First-principles data

Q: What does LAK on r²SCAN geometries give for a Ga atom (bonded to 4 O; 3.95 Å from the defect) at interstitial H (charge -1; as H on metal; nearest metals Ga at 1.7 Å, Ga at 1.8 Å, Zn at 2.7 Å, Zn at 3.0 Å and Ga at 3.1 Å) in amorphous Ga-Zn oxide (Ga:Zn = 2:1) (remark: such values missed their lab check; a learned potential made the glass; usually not the lowest form at this charge)?
A: The ⁷¹Ga NMR quadrupolar coupling parameter C_Q is -25.8 MHz.

Q: What does PBEsol on r²SCAN geometries give for a single interstitial Ge atom in a-Ir45Ta55 (relaxed from the largest voids, site-averaged) (remark: not checked against measurements; a learned potential made the glass; some hops end in hardly any well)?
A: The dissolution energy at the saddle point of the lowest-barrier hop, relative to bulk Ge is 0.74 eV.

Task: estimate the RPBE on rescaled r²SCAN geometries result for interstitial He in Al (space group Fm-3m) (under 1 bar of He, if no compound forms) (remark: not checked against measurements).
Answer: log10 of the helium solubility (atoms per host atom) at 100 °C -55.3, log10 of the helium solubility (atoms per host atom) at 400 °C -33.1 and log10 of the helium solubility (atoms per host atom) at 800 °C -22.7

Task: estimate the PBEsol ΔSCF on r²SCAN+rVV10 geometries result for a surface W atom (bonded to 10 W, and to Si of the adsorbate; 0.1 Å above the adsorbate-free surface's top heavy atom) beside the adsorbed product of the step SiH3(NiPr2) → SiH3* + NiPr2* on bare W(110) surface (adsorbate coverage of 0.88 per nm²) (remark: its lab check passed, but had no case like this; the product may have lower forms).
Answer: W 4f7/2 BE (vs. E_F, one-point calibration to experiment) 31.09 eV and W 4f7/2 BE shift from the substrate signal -0.30 eV

Task: estimate the r²SCAN-D4//ωB97X-D3(BJ) result for the gas-phase formation of Al(CH3)(PH2)Cl and CH4 from Al(CH3)2Cl and PH3 by protonolysis.
Answer: enthalpy of reaction at 298 K -48.1 kJ/mol

Task: estimate the HSE06 result for Ag replacing Ga in monoclinic Ga2O3 (charge 0, spin 1, on the Ga site with 6 O at a mean 2.00 Å, about Cs symmetry, nucleus: Ga with 6 O at 1.93 to 2.09 Å, 3.13 Å from the atom with the most spin, mean of 2 alike) (remark: the isotropic part lacks core polarization).
Answer: gallium-69 contact hyperfine constant -15.4 MHz and ⁶⁹Ga anisotropic hyperfine parameter b (A∥ = a + 2b) 0.17 MHz

Task: estimate the RPBE on rescaled rev-vdW-DF2 geometries result for H in place of one W atom 1.2 Å below the Si-terminated tetragonal WSi2(112) surface (H sits at the side of the vacancy, whose formation is included) (remark: the same calculation in rev-vdW-DF2 missed its lab check on pure metals; metastable, as the impurity lies lower away from the site).
Answer: E_subst(H_W) relative to ½ H2(g) and W(s) 2.76 eV and seg. energy (ref. like site at depth 5.1 Å, negative favors this site) -0.61 eV

Q: What does one-shot HSE06 on r²SCAN+rVV10 orbitals and geometries give for a free-standing (10-10) film of 6 cation layers cut from wurtzite (P63mc) ZnO (2×1 cell, bare, doped with 2 N for O and 1 O vacancy per 34 Å² cell, dopants in the second cation layer) (remark: the same calculation in r2SCAN+rVV10 missed its lab check; unsure, as the film's gap is nearly or fully closed in r2SCAN+rVV10 with the dopants in the middle)?
A: The E_seg relative to the film center (negative favors segregation) is -0.251 eV per N.

Q: What does LAK on r²SCAN geometries give for an In atom (bonded to 5 O; 3.19 Å from the defect) at interstitial H (charge -1; as H on metal; nearest metals In at 1.9 Å, Zn at 2.0 Å, In at 2.2 Å, In at 3.2 Å and In at 3.2 Å) in amorphous InZnO_x (In/Zn = 1/2) (remark: such values missed their lab check, which had only other elements; a learned potential made the glass; usually not the lowest form at this charge)?
A: The indium-115 quadrupolar coupling C_Q is -277 MHz.

Q: What does r2SCAN give for H_i defect in amorphous In-Ge oxide, cation ratio In:Ge = 5:1 (charge state -1, H bonded to two In atoms (1.80 and 1.94 Å), closest O 2.30 Å away from H) (remark: a learned potential made the glass; this method's wavenumbers just missed their lab check)?
A: The frequency of the highest harmonic H mode is 1653 cm⁻¹ and the Bader atomic charge of H is -0.43 e.

Task: estimate the rev-vdW-DF2//r²SCAN+rVV10 result for the reaction Cl(g) → Cl(surface) on silicon (111) surface, initially bare with a (2×2) adatom and rest-atom structure, with 10.4 × 10¹⁴ Cl atoms/cm² adsorbed (lateral cell area of 1.53 nm²) (remark: r2SCAN+rVV10 missed its lab check on metals; a rebuilt layer, which a real surface needn't reach).
Answer: cumulative average reaction energy up to this coverage, starting from zero -3.73 eV

Q: What does r2SCAN give for Pt transport along the Σ11 (113)/[1-10] symmetric tilt grain boundary in face-centred cubic Ir (remark: this method missed its lab check)?
A: The activation energy for diffusion along [1-10] (including any defect formation energy) is 2.64 eV, the activation energy for diffusion along [33-2] (including any defect formation energy) is 3.72 eV, the minimum activation energy over directions, referenced to bulk diffusion is -1.52 eV and the Q_gb − Q_v + E_seg (minimum over directions, E_seg < 0 for segregation) is -1.69 eV.

Q: What does r²SCAN+rVV10 with HSE06 band edges give for Ca on Cd's site in zinc-blende CdTe (space group F-43m)?
A: The sole stable charge state is 0.00 e.

Task: estimate the rev-vdW-DF2 result for N2H4 adsorbed on F-precovered Rh(111) with 11.9 F atoms per nm² (simulation cell of 1.01 nm² in the surface plane).
Answer: sum of net atomic Bader charges over the adsorbate 0.65 e, change in work function due to adsorption -1.03 eV and maximum harmonic vibrational wavenumber of the adsorbate 3317 cm⁻¹

Task: estimate the r²SCAN+rVV10 result for the reaction SiH3* + H* → SiH4(g) (recombinative desorption) at two neighbouring top atoms (N-SiH3 and N-H) on InN(000-1) surface with spectator H adatoms away from the reaction site (0.75 ML H coverage, 1.30 nm² surface cell).
Answer: ZPE contribution to the reaction energy, taken to the separated products -0.19 eV

Task: estimate the r²SCAN-D4//ωB97X-D3(BJ) result for gaseous Cr(CO)4(NMe3)⁺ (quartet, cation of: tetracarbonyl(trimethylamine)chromium) (remark: a ground state's spin is unsure).
Answer: doublet–quartet electronic energy gap (E_D − E_Q) -0.19 eV